olivine magnesium manganese silicate was studied in r2SCAN+U with independent particles and r2SCAN+U's gap, at long wavelengths, where its static birefringence Δn (IPA) equals 0.005 and its zero-frequency IPA refractive index n(0) equals 1.74.
Within r2SCAN with independent particles and HSE06's gap, at long wavelengths, InAl2N3 (No. 36) is found to have a static birefringence Δn (IPA) of 0.027 and a zero-frequency IPA refractive index n(0) of 2.15.
Tl2CdGeTe4 (No. 121) was studied in r2SCAN with independent particles and HSE06's gap, at long wavelengths, where its static birefringence Δn (IPA) equals 0.101 and its zero-frequency IPA refractive index n(0) equals 3.28.
melilite-type Sr2ZnGe2O7 was studied in r2SCAN with independent particles and HSE06's gap, at long wavelengths, where its static birefringence Δn (IPA) equals 0.035 and its zero-frequency IPA refractive index n(0) equals 1.71.